DFT results

We ran r²SCAN on Ta at the Σ7 (321)[-111] symmetric tilt grain boundary in fcc Ir (substituting for Ir, 1.21 solute atoms per nm²) and found that its minimum Ta-Ir distance is 2.65 angstrom, its Bader charge of the Ta solute is 1.79 e and its Δδ_n (normal expansion, relative to clean GB) is 0.02 angstrom.
We ran r2SCAN ΔSCF on r2SCAN+rVV10 geometries on a C atom (in C8H23N4Ta; bonded to 3 H and N; one of 7 alike) of the adsorbed product of the step O-Ta(NMe2)4* + H → O-Ta(NMe2)3(NMeCH2)* + H2 (earlier: Ta(NMe2)5 binds at O-H and loses NMe2 as HNMe2) on α-cristobalite SiO2(101) with 4.9 single silanols per nm² (coverage 0.61 per nm²) (remark: not checked against measurements; the product may have lower forms) and found that its core-level C 1s binding-energy shift relative to C bonded to 3 H and N in gaseous Ta(NMe2)5 is 0.30 eV, its initial-state part of the C 1s shift (relative to C bonded to 3 H and N in gaseous Ta(NMe2)5) is 0.83 eV and its final-state (screening) part of the C 1s shift (relative to C bonded to 3 H and N in gaseous Ta(NMe2)5) is -0.53 eV.
We ran transition-state theory on PBEsol with r2SCAN+rVV10's prefactor on an Au adatom on Al(100) (remark: the same calculation in r2SCAN+rVV10 missed its lab check on barriers; the prefactor is assumed, and may be tenfold off) and found that its single-path rate of place exchange between adatom and surface atom at 25 °C is 1.3e+06 s⁻¹, its single-path rate of place exchange between adatom and surface atom at 100 °C is 2.5e+07 s⁻¹, its single-path rate of place exchange between adatom and surface atom at 250 °C is 7.2e+08 s⁻¹ and its single-path rate of place exchange between adatom and surface atom at 400 °C is 4.6e+09 s⁻¹.
We ran ωB97M-V/SMD//B3LYP-D4 on the aqueous cleavage of the Si-N bond of Si(OPO(OH)2)(OH)2-NHSiH3 (a cluster model of nitride in phosphoric acid) by OH⁻ with N(CH3)4⁺ (3 additional explicit water molecules, 1 M preassociated etchant, associative pathway) (remark: this method missed its lab check) and found that its free energy of the pre-reaction complex with respect to the isolated reactants at 25 °C is -95.6 kJ/mol, its Gibbs free energy of the first transition state (Si-O bond formation and H transfer) relative to the separated reactants at 25 °C is -35.1 kJ/mol, its free energy of the adduct intermediate relative to the isolated reactants at 25 °C is -102.2 kJ/mol, its Gibbs energy at 25 °C of the second transition state, where the silicon–nitrogen bond breaks, referenced to infinitely separated reactants is -93.2 kJ/mol and its Gibbs free energy of the product complex relative to the separated reactants at 25 °C is -130.6 kJ/mol.
We ran r2SCAN ΔSCF on HSE06 geometries on an N atom (bonded to 1 Al at 1.87 Å and 3 Ga at 1.92 to 1.95 Å; 3.1 Å from the defect's centre; 3.9 Å into the Al0.25Ga0.75N from the interface at the metal face (0001) of Al0.25Ga0.75N) at a Ga dangling bond (backed by three N) with Si in place of the Ga (charge +1; spin moment 1 μB; 0.8 Å into the Al0.25Ga0.75N from the interface at the metal face (0001) of Al0.25Ga0.75N) in a stack of SiO2/Al0.25Ga0.75N system (polar Al0.25Ga0.75N orientations) (remark: atoms' shifts narrowly missed their lab check; one small model of the interface; the mean of any spin-split line) and found that its N 1s BE shift (reference: mean line position inside defect-free Al0.25Ga0.75N) is 0.43 eV.
When the ligand transfer F* + SiCl2(CH3)2 → Cl* + SiFCl(CH3)2, which hands Cl to a top Si atom (originally bonded to 3 N and 1 F) on β-Si3N4(0001) with 6.0 F and 6.0 NH per nm² (1.50 nm² cell) is calculated with r2SCAN+rVV10 (remark: not checked against measurements), the reactant adsorption energy before reaction (negative means binding) is -0.42 eV, the E_rxn, isolated reactants to isolated products is 0.19 eV, the ΔE_rxn (separated reactants → adsorbed products, before desorption) is -0.35 eV and the desorption energy (E_des) of the gas-phase product is 0.54 eV.
When CH2OH* on Rh(111) at an acac precoverage of 1.9 nm⁻² (1.57 nm² cell, acac: acetylacetonate) is calculated with r2SCAN+rVV10//rev-vdW-DF2 (remark: the same calculation in rev-vdW-DF2 missed its lab check on clean surfaces; the slab's lower magnetic state isn't used; the clean surface's cell may differ in width), the ΔΔE_ads vs. clean surface (positive = weaker binding) is -0.09 eV.
We ran r²SCAN on a Zr atom (bonded to 5 O at 2.06 to 2.33 Å and 2 N at 2.09 to 2.73 Å; bonded to the added N; 2.7 Å into the amorphous ZrO2 from the electrode's outer plane) at N on O's site (2.0 Å into the amorphous ZrO2 from the electrode's outer plane) in a stack of amorphous ZrO2 film with TiN(001) top and bottom electrodes and 5.2 × 10¹⁴ cm⁻² of extra oxygen (remark: one small model of the interface) and found that its ground-state Bader charge of Zr is 2.60 e and its number of electrons gained by the core-ionized atom in bands within ~1 eV of E_F is 0.18.
When an unsupported nanowire of diameter 0.79 nm with its axis along [010], made of Ru2Si in Pnma (15 atoms/cell, cell formula Ru10Si5) is calculated with r²SCAN (remark: magnetic here, unlike the bulk, perhaps spuriously; functionals differ widely on its moments), the g(E_F), electronic density of states per atom at the Fermi level is 0.645 states/(eV atom).
When Sn on Nb's site in Nb4N3 in I4/mmm (the lowest of the inequivalent sites) is calculated with r²SCAN, the partial charge on tin from Bader analysis is 0.71 e, the magnetic moment on the Sn atom is 0 Bohr magnetons, the trace of the relaxation volume tensor is 4.6 Å³ and the minimum Sn-N distance is 2.28 angstrom.
We ran r²SCAN on an H on metal at an O vacancy holding one H (charge +1) in amorphous In-Ga-Zn oxide (In:Ga:Zn = 1:3:2) (remark: such values missed their lab check, which had only other elements; a learned potential made the glass; some sites include a lasting rearrangement of the glass) and found that its mean abs(C_Q) for ²H over 24 sites is 0.063 MHz, its ²H quadrupole coupling e²qQ/h (C_Q), smallest magnitude among 24 sites is 0.032 MHz, its largest absolute ²H quadrupole coupling constant C_Q among 24 sites is 0.089 MHz, its spread (1 s.d.) in the absolute value of the nuclear quadrupole coupling constant C_Q of ²H among 24 sites is 0.015 MHz, its mean absolute value of C_Q(H-2) over the 6 sites bonded to 2 Ga is 0.071 MHz and its magnitude of the ²H quadrupole coupling constant C_Q (e²qQ/h), mean of 6 sites bonded to 1 Ga and 1 Zn is 0.076 MHz.
We ran HSE06 on an As vacancy with added 2 H near the interface of Al2O3 on As-terminated GaAs(001) (0.7 Å into the GaAs from interface 1, the upper As-terminated (001) face of GaAs against Al2O3) (remark: one site in one model; includes a wider rearrangement of the stack; the defect moves or rebonds away from this site; not checked against measurements) and found that its reaction energy ΔE of passivation by atom exchange with H2 molecules, for a Fermi level in the middle of the GaAs band gap (ΔE < 0 if exothermic) is -1.03 eV.
When P bound to the Al vacancy in OsAl in Pm-3m (P adjacent to 8 Os and 6 Al) is calculated with r²SCAN (remark: rough, from a coarse k-mesh), the trace of the relaxation volume tensor is -2.9 Å³.
When Cd on Ge's site in rutile GeO2 in P42/mnm (charge 0, spin 1, about D2h symmetry, nucleus: O with 3 Ge at 1.88 to 1.89 Å, 4.36 Å from the atom with the most spin, mean of 2 alike) is calculated with HSE06, the atomic p spin population ρ_p (PAW sphere) is 0.036 electrons.
We ran rev-vdW-DF2 on the reaction Ti(N(CH3)2)4* + H* → Ti(N(CH3)2)3* + HN(CH3)2* on Si/Ti-terminated C54-TiSi2(131) (axes a < b < c) (remark: this method puts whole depositions too far uphill) and found that its energy of reaction with all species adsorbed separately is -1.80 eV.
When gas-phase [Cu(iPr-amd)] + O ⟶ [Cu(CH3CH(CH3)NC(CH3)NC(CH3)CH3)] + OH (iPr-amd: N,N'-diisopropylacetamidinate) is calculated with ωB97M-V//ωB97X-D3(BJ) (remark: this method missed its lab check on activation energies; the saddle lies below the separated products), the enthalpic barrier at 298 K from infinitely separated reactants along the triplet reaction path is -160.8 kJ/mol.